At the HISS+SOC level, NaIn3P2Te2 (P-4m2, no. 115) shows an average electron effective mass of 0.14 m0.